Formula & Symmetry & System & Theory & Remark & Result \\
\hline
diffusion of an interstitial Al atom along the Σ5[001](310) symmetric tilt GB in NiAl (CsCl structure) & - & - & DFT-PBEsol & not checked against measurements & ΔEm ([001]) 1.14 eV \\
breaking of the Ga-Sb bond in a cluster model of GaSb, Ga(OH)2(H2O)-SbH2, on reaction with H3PO4 in the aqueous phase & - & plus 3 explicit H2O, etchant conc. 1 M, route beginning with attachment of the incoming group to the metal & PBE0-D3(BJ)/SMD//B3LYP-D4 & this method missed its lab check; includes the metal's uptake of water; the metal may hold too few waters & Gibbs free energy of association of the separated reactants into the reactant complex at 25 °C -32.5 kJ/mol; first transition-state free energy referenced to the reactants at infinite separation (gallium–oxygen bond formation, 25 °C) 5.1 kJ/mol; relative Gibbs energy of intermediate 1 (bond intact, new group other than H2O on the metal center, 25 °C, separated reactants = 0) -37.6 kJ/mol; ΔG(TS2, 2 H transfers) vs. separated reactants at 25 °C 45.2 kJ/mol; relative Gibbs energy ΔG of INT2 (bond uncleaved, incoming non-water group bound to the metal, 25 °C, separated reactants as zero) 19.0 kJ/mol; Gibbs energy ΔG of the Ga–Sb bond-breaking transition state TS3 at 25 °C referenced to infinitely separated reactants 40.0 kJ/mol \\
initially pristine wurtzite ZnO(10-10) with HBr adsorbed at 4.5 nm⁻² & - & removal of one surface atom as ZnBr2(g), 1.34 nm² supercell & r2SCAN+rVV10 & not checked against measurements; an upper bound & energy cost of removal at the easiest site found, with any ligands abstracted from the surface 3.63 eV \\
rock salt Al0.67Sc0.33N with Gd on 12.5% of the cation sites & - & stress-free, one quasi-random Al26Sc16Gd6N48 cell & r2SCAN+rVV10 & - & effective coordination of Al atoms 5.2; average bond length of Al 2.063 Å; effective coordination of Sc atoms 5.5; average bond length of Sc 2.187 Å; effective coordination of Gd atoms 5.7; average bond length of Gd 2.327 Å \\
Ir & Fm-3m & free-standing 0.82 nm diameter [110] nanowire, 10 atoms per repeat & PBEsol on rescaled r2SCAN geometries & functionals differ widely on its moments & maximum atomic magnetic moment 0.00 μ_B \\
Mo (molybdenum) & #229 & freestanding 0.22-nm-thick (110)-oriented thin film, 1 ML, T = 300 K, I ∥ [1-1-1] & RPBE on rescaled r2SCAN geometries & not checked against measurements; the relaxation wasn't fully converged; functionals differ widely on its moments & Sharvin conductance per unit width with EF shifted by -0.2 eV 9.95 G₀/nm; Sharvin conductance per unit width with EF shifted by -0.1 eV 10.5 G₀/nm; Sharvin conductance per unit width with EF shifted by +0.1 eV 10.9 G₀/nm; Sharvin conductance per unit width with EF shifted by +0.2 eV 11.1 G₀/nm \\
a single Ru adatom on Ta(110) with Ni in a quarter of its top layer & - & - & transition-state theory on r2SCAN+rVV10 with PBEsol's prefactor & not checked against measurements; the slab's magnetism may be an artefact; the added element's arrangement is assumed; the prefactor is assumed, and may be tenfold off; only a scale, as the barrier is under 3 kT & adatom-surface atom exchange rate per path at 400 °C 1.6e+11 s⁻¹ \\
α-cristobalite SiO2(101) terminated by 4.9 non-geminal single silanol groups per nm² & - & reaction O-HfCl3* + OH → O-HfCl2(OH)* + Cl (ligand's substitution by a radical; following O-H* + HfCl4 → O-HfCl3* + HCl; the grafted Hf is bonded to one O and one OH of the surface), 1.63 nm² supercell & r2SCAN+rVV10 & not checked against measurements; an electron probably moves on adsorption; the surface has already gained unpaired spins & E_ads before reaction (negative = bound) -1.40 eV \\
elementary step H2* + O* → OH* + H* on RuAl(100) with Al termination & - & - & RPBE//rev-vdW-DF2 & - & ETS − EIS, with the reactants adsorbed separately as the initial state 0.35 eV \\
Zr5AlSb3 & #193 & r2SCAN lattice parameters and atomic positions & r2SCAN + Boltzmann transport with a constant relaxation time & this method missed its lab check on Hall coefficients for a constant mean free path & ordinary low-field Hall coefficient RH for B ∥ a at 295 K (negative for electrons) 0.329 ×10⁻¹⁰ m³/C; low-field ordinary RH (295 K, H ∥ c) -9.93 ×10⁻¹⁰ m³/C; ordinary RH at 295 K (low-field limit, directional average, negative if electron-like) -3.09 ×10⁻¹⁰ m³/C \\
layered hexagonal (held flat) GaN with Mg on 8.33% of the cation sites and O on 8.33% of the anion sites & - & stress-free, one quasi-random Ga44Mg4N44O4 cell & r2SCAN+rVV10 & not checked against measurements & E − Ewz 412.5 meV per formula unit \\
an O vacancy in amorphous In-Ga oxide (In:Ga = 3:1) & - & 180-atom sample no. 4, Fermi level at the conduction band minimum, against ½O2 & DD-PBE0 & a learned potential made the glass; not checked against measurements; the highest saddle's energy is only estimated; corrected for the glass's own relaxation; a lower path may be missing & E_f + Em (lowest formation energy, long-range migration barrier), q = +2 2.97 eV \\
dissociative (e,2e) reaction of gas-phase MoH2F2 leading to neutral MoHF2 and the H⁺ ion & - & - & PBE0-D3(BJ)//ωB97X-D3(BJ) & not checked against measurements; a ground state's spin is unsure & thermodynamic threshold (T = 0 K) 16.13 eV \\
rutile polymorph of TiO2 & - & (100) film at -1% biaxial strain, space group Pnnm & HSE06 on r2SCAN+rVV10 geometries & not checked against measurements & calculated band gap 3.5 eV \\
aqueous-phase deprotonation reaction C6H10N3O2⁺ → C6H9N3O2 + H⁺ & - & ligand, in any protonation state: L-histidinate & ωB97M-V/SMD//B3LYP-D4 with 12 explicit outer waters & the method's mean absolute error on like measurements is 1.1 log units & pK_a at 25 °C 6.4; ΔrG⦵(25 °C) 36.6 kJ/mol \\
polycrystalline bcc W interconnect line with a 2 nm nonconducting liner & - & trench AR 2, 295 K, non-specular walls, grains one line-width long & LAK + a Boltzmann-Landauer line model & not checked against measurements; some of the line model's inputs missed their lab checks & R/L at 10 nm trench width 4440 Ω/μm; R/L at 15 nm trench width 948 Ω/μm; R/L at 20 nm trench width 362 Ω/μm; R/L at 50 nm trench width 25.5 Ω/μm \\
gas-phase reaction Ir(MeCp)(chd) → Ir(chd) + MeCp & - & chd: 1,3-cyclohexadiene & a collision-limit estimate on CCSD(T)//PBE0-D3(BJ) & not checked against measurements & common logarithm of an upper bound on the high-pressure-limit rate constant in s⁻¹ at 200 °C -36.7; common logarithm of an upper bound on the high-pressure-limit rate constant in s⁻¹ at 300 °C -26.6; common logarithm of an upper bound on the high-pressure-limit rate constant in s⁻¹ at 400 °C -19.5 \\
adsorbate-free Cu (111) facet & - & O atom (bonded to C and Si, and to Cu of the surface; one of 2 alike) of intact adsorbed Si(nPr)(OMe)3, areal coverage of 0.67 per square nanometer & r2SCAN on r2SCAN+rVV10 geometries & - & O Bader charge (ground state) -1.38 e; Q_Bader of O (final state, incl. core-hole charge) -0.82 e; Bader electron gain ΔN of the adsorbate in response to core ionization (overestimates the transferred charge) 0.30 \\
[Mn(C3H4N2)(OH)(H2O)4]⁺ dissolved in water & - & distorted octahedral, sextet, ligand bound by 1 ring N, protonated at ring N; ligand, in any protonation state: imidazole & B3LYP-D4/C-PCM with no outer waters & - & harmonic wavenumber of the highest-frequency mode 3833 cm-1 \\
WN (tungsten mononitride) & #221 & F bound to the N vacancy, F coordination: 4 W + 8 N & PBEsol on rescaled r2SCAN geometries & not checked against measurements; the lowest interstitial has a host atom off its site, which may take a high barrier to reach; in the undisturbed crystal it would dissolve less, bind to vacancies much more strongly and perhaps move faster & binding energy of interstitial fluorine to the vacancy excluding ZPE (positive for attraction) 3.43 eV; vacancy trap binding energy for the fluorine interstitial (attraction positive, r2SCAN ZPVE included) 3.43 eV \\
Zr–O bond cleavage in Zr(OH)3-OZr(OH)3 (ZrO2 cluster model) by HO2⁻ in aqueous solution with the anion's O–O bond left intact & - & 1 M etchant, 3 extra explicit solvent waters, competing path to the lowest found, bond from metal to incoming group forms first & LC-ωPBE-D3(BJ)/SMD//B3LYP-D4 & this method missed its lab check; the metal has fewer neighbors than in many solids, so may react far more easily than its film; the metal may hold too few waters; ωB97M-V's barriers on metals are below measured ones; forms with a further bridge, which can be much lower, were left out & largest free energy barrier at 25 °C measured from the reactants or any preceding minimum 52.3 kJ/mol \\
the gas-phase reaction [InMe2(SMe)]2 → 2 InMe2(SMe) & - & - & a collision-limit estimate on PBE0-D3(BJ) & not checked against measurements & common logarithm of an upper bound on the high-pressure-limit rate constant in s⁻¹ at 200 °C 2.8; common logarithm of an upper bound on the high-pressure-limit rate constant in s⁻¹ at 300 °C 5.7; common logarithm of an upper bound on the high-pressure-limit rate constant in s⁻¹ at 400 °C 7.8 \\
Cu3Au & #221 & γ-line for a rigid shift of 1/2[1-10] on the (111) plane, 2.19 Å between the planes across the cut, both in-plane directions shortened by 2% & PBEsol on r2SCAN geometries & not checked against measurements & unstable SFE with both in-plane and out-of-plane relaxation 275 mJ/m² \\
third transition state (TS3) in the mechanism by which HCl breaks the In–Sb bond of In(OH)2(H2O)-SbH2 (a cluster representing InSb) in water & - & 3 further explicit waters, etchant at 1 mol/L, its parts already together, a path on which the metal first binds the new group; at this point: In-Sb breaks & B3LYP-D4/C-PCM & the vibrations don't confirm a saddle & interatomic distance r(In-Sb) for the bond to the departing group 3.422 Å; absolute value of the imaginary frequency 28 cm-1 \\
Er-doped monoclinic Hf0.5Zr0.5O2 (P21/c) with Er on 6.25% of cation sites and charge-compensating vacancies on 1.56% of O sites & - & in-plane lattice fixed to the polar phase's (001) plane at 0% biaxial strain, most stable orientation of this phase, one Hf15Zr15Er2O63 special quasirandom structure & r2SCAN+rVV10 & - & effective coordination of Er atoms 6.8; average bond length of Er 2.256 Å; effective coordination of Hf atoms 6.6; average bond length of Hf 2.121 Å; effective coordination of Zr atoms 6.6; average bond length of Zr 2.135 Å \\
AlN (aluminium nitride) & - & titanium-on-aluminum substitution, most stable geometry for each charge state & DFT-HSE06 & not checked against measurements & ΔEf (q = -1, EF = E_VBM) at a hydrostatic volume change ΔV/V0 = -1.5% 145 meV; ΔEf (q = -1, EF = E_VBM) at a hydrostatic volume change ΔV/V0 = +1.5% -146 meV; E_form(ε_biax = -2%) − E_form(ε_biax = 0), (001) plane, q = -1, EF = EV 604 meV; E_form(ε_biax = +2%) − E_form(ε_biax = 0), (001) plane, q = -1, EF = EV -629 meV; E_form(ε = -1%) − E_form(ε = 0), uniaxial σ ∥ [100], q = -1, EF = EV, lowest-energy orientation 112 meV; E_form(ε = +1%) − E_form(ε = 0), uniaxial σ ∥ [100], q = -1, EF = EV, lowest-energy orientation -116 meV \\
gas-phase dissociation MoO2(OMe)2 → MoO2(OMe) + OCH3 & - & - & r2SCAN-D4//ωB97X-D3(BJ) & not checked against measurements & BDE at 0 K 4.12 eV \\
a free-standing (101) film of 8 cation layers cut from polar orthorhombic (Pca21) Hf0.5Zr0.5O2 & - & polar axis c, Hf and Zr in alternate planes, 1×2 cell, with 3 × (F⁻ added on the positive face and O replaced by F on the negative face) per 74 Å² cell & r2SCAN+rVV10 & not checked against measurements & d_7,8 (cation layers numbered from the P+ surface) 1.690 Å \\
GaF3(01-12) at its fivefold site & - & reaction GaI* + F* + HI(g) → GaI2* + HF(g) at a top Ga atom (originally bonded to 5 F), 2.01 nm² cell & RPBE//r2SCAN+rVV10 & not checked against measurements; a state may be metastable & reaction energy ΔE for taking up the ligand 0.56 eV \\
IrSi (iridium monosilicide) & #62 & O bound to the Si vacancy, 2 Si and 1 Ir around the O atom, energy to form the vacancy counted, O2 gas as the O source, removed Si placed in a pure Si reservoir & RPBE on rescaled r2SCAN geometries & not checked against measurements & solution energy without ZPE correction 2.53 eV; solution energy including r2SCAN zero-point energy 2.56 eV \\
gaseous ZnBr2⁺ & - & doublet, cation of: zinc dibromide & ωB97X-D3(BJ) & - & shortest central atom–ligand distance d(Zn–Br) 2.174 Å; maximum Zn–Br distance (central atom to ligand) 2.391 Å; bond angle ∠(Br–Zn–Br) 180 ° \\
C15 HfW2 & #227 & - & r2SCAN + Boltzmann transport with electron-phonon scattering & this method missed its lab check & intrinsic (phonon-limited) resistivity ρ at 295 K 10.4 μΩ cm; electron mean free path λ at 295 K, from the ρλ product and the phonon-limited resistivity 15.4 nm \\